{"compound": "α-cristobalite SiO2(101) with 4.9 single silanols per nm²", "system": "reaction O-SiMe3* + HfCl4 → O-HfCl3* + SiMe3Cl (inhibitor's displacement; following O-H* + SiMe3(NMe2) → O-SiMe3* + HNMe2; the grafted Si is bonded to one O of the surface), 1.63 nm² cell", "method": "r²SCAN+rVV10", "remark": "not checked against measurements", "energy of adsorption before reaction, with negative values for bound states [eV]": -1.09, "net reaction energy including product desorption, from separated reactants to separated products [eV]": -0.27, "E_rxn at the most stable site found (separated products vs. separated reactants) [eV]": -0.35, "reaction energy excluding product desorption (separated reactants to adsorbed products) [eV]": -0.68, "ΔE_des of the gaseous product [eV]": 0.41}
{"compound": "(2×1)-reconstructed Si(100) carrying one Cl on every dimer atom", "system": "etch step (*Si)2(*SiCl)Si• + HBr(g) → (*Si)2(*SiCl)SiBr + H(g) (the dangling bond taking Br from HBr), 1.18 nm^2 surface supercell", "method": "HSE06-D3(BJ)//r²SCAN+rVV10 with a ωB97M-V cluster correction", "remark": "not checked against measurements", "energy of adsorption before the reaction step (negative if bound) [eV]": -0.29, "reaction energy ΔE = E(separated products) − E(separated reactants) [eV]": 0.20, "E(adsorbed products) − E(separated reactants) [eV]": 0.21, "energy change on desorption of the gaseous product [eV]": -0.01}
{"compound": "Si(001)-(2×1):H surface, apart from the reacting sites", "system": "reaction GeCl4(g) → GeCl3* + Cl* (dissociative adsorption; GeCl3 goes to the Si atom and Cl to the Ge atom) at neighbouring atoms of two dimers in one row (bare Si and bare Ge), periodic surface cell, 2.36 nm²", "method": "RPBE//r²SCAN+rVV10", "remark": "not checked against measurements", "energy of adsorption before reaction, with negative values for bound states [eV]": 0.22, "reaction energy relative to the separated reactants [eV]": -1.87, "reaction energy ΔE, separated reactants → product, at the most favorable site found [eV]": -2.20}
{"compound": "β-Si3N4(0001) with 6.0 NH2 and 6.0 NH per nm²", "system": "etch step (*N)2(*NH)Si(OCH3) + HF(g) → (*N)2(*NH)SiF + CH3OH(g) (HF replacing OCH3), 1.50 nm² cell", "method": "rev-vdW-DF2//r²SCAN+rVV10", "remark": "not checked against measurements", "energy change on adsorption of the intact reactant (negative if bound) [eV]": -0.67, "reaction energy ΔEr (free reactants → free products) [eV]": -0.45, "final-state energy relative to the separated reactants (products still adsorbed) [eV]": -0.85, "E_des of the gaseous product [eV]": 0.40}